Calculated properties

formula	space group	theory	result
triclinic Na2BaCuF8	P-1	DFT-r2SCAN	abs(CQ) for Ba 55.2 MHz; highest-frequency Ba NQR line 28.2 MHz; electric field gradient Vzz at Cu 3.11 ×10²¹ V/m²; asymmetry parameter of the electric field gradient at Cu 0.35; abs(CQ) for Cu 16.5 MHz; highest-frequency Cu NQR line 8.43 MHz
orthorhombic Pb2SBr2	Cmcm	r2SCAN+rVV10	abs(CQ) for Br 55.2 MHz; highest-frequency Br NQR line 29.7 MHz
orthorhombic LaCo2B6	Immm	DFT-r2SCAN	abs(CQ) for Co 11.2 MHz; highest-frequency Co NQR line 2.40 MHz
tetragonal LaRuGeSi2	I4mm	DFT-r2SCAN	abs(CQ) for Ru 19.3 MHz; highest-frequency Ru NQR line 5.78 MHz; electric field gradient Vzz at Ge -8.28 ×10²¹ V/m²; asymmetry parameter of the electric field gradient at Ge 0.00; abs(CQ) for Ge 39.2 MHz; highest-frequency Ge NQR line 6.54 MHz